Simulation summary

Crystal & Space group & Theory & Remark & Mixing energy relative to Ga$_5$AlP$_6$ and Ga$_5$SbP$_6$ in the Cm structure [meV/atom] \\
\hline
triclinic AlGa$_{10}$SbP$_{12}$ & P1 & PBEsol+D3 & doubtful: it includes the strain energy of another functional's geometry & 13.75 \\